Simulation summary

[r2SCAN] Hf2Nb2CN3 [P4/mmm, #123], neutral Hf antisite on the Nb site, cell size N_atoms = 32: mean density of states in a window of roughly ±0.4 eV centred on E_F = 0.374 states/eV per atom
[SOGGA] La2YGa3N6 [C2]: theoretical band gap E_g = 2.61 eV
[PBEsol] Ag2SnS2Te [Cmc21, #36]: V/N = 26.2 Å3/atom
[r2SCAN+D3(BJ)] CuSnO2 [P4mm]: V/N = 15.9 Å3/atom
[PET-OMAD-S (machine-learned potential)] Sc6P2Te3S [P-1], As substituting for P, 1 in 6: substitution energy = 0.36 eV
[HSE06] CaPt4Ga6 [P-6m2], Hg substituting for Ga (5-fold site), 1 in 18: mean density of states in a window of roughly ±0.4 eV centred on E_F = 0.298 states/eV per atom
[HSE06] Sr2BiI, (11-20) film, about 10 Å thick (on the ordered crystal's own axes): electron affinity (EA) = 2.63 eV
[PBEsol+DMFT] IrCo2Al [P4/mmm, #123], (110) surface, 5.5-Å-thick slab: largest long-lived d-shell local moment in the paramagnetic state = 0.645 Bohr magnetons, maximum instantaneous local moment of a d shell = 1.561 Bohr magnetons, quasiparticle mass renormalization = 1.715
[r2SCAN+SOC] Ti3Ru [P4/mmm, #123], (110) surface, 6.4-Å-thick slab: γ_surf = 2.11 J/m^2
[HSE06] Rb2NiS2 [Immm, #71], As at the S position, dopant: As, 12.5%: cell length a = 3.523 Å, lattice parameter b = 7.353 Å, c lattice constant = 9.976 Å, avg. dopant–NN distance (2 neighbors) = 2.332 Å, volume change per atom = 3.018 %
[r2SCAN] Mg3Zn2Sn [P4/mmm, #123], neutral Zn antisite on the Sn site, cell size N_atoms = 54: mean density of states in a window of roughly ±0.4 eV centred on E_F = 0.325 states/eV per atom
[r2SCAN] Ga6Al2N5P3 [Cm, #8]: mean density of states in a window of roughly ±0.4 eV centred on E_F = 0.027 states/eV per atom
[r2SCAN+SOC] LaRhGa [P-62m, #189]: mean density of states in a window of roughly ±0.2 eV centred on E_F = 0.799 states/eV per atom
[r2SCAN] Mg6CrS8 [Fm-3m, #225], neutral O interstitial, cell size N_atoms = 30: largest displacement of a host atom = 0.518 Å
[HLE16] orthorhombic Ca3Mn2O7 [Cmc21, #36], Cl at the O position (site 3 of 4), site fraction 1/28 (remark: not the ground state): cell spin magnetic moment = 25 Bohr magnetons, largest on-site spin moment = 3.602 Bohr magnetons
[TM] Hf3Au5 [P4/mmm], (110) surface, 12.4 Å film: theoretical band gap E_g = 0.00 eV